Calculated properties

At the DFT-r2SCAN level, the (10-10) surface of Cu4BaSi (#187) shows a surface energy γ of 0.90 J/m2.
According to r2SCAN+rVV10, the (100) surface of CdLuAsSe (#62) has a surface energy γ of 0.62 J/m2.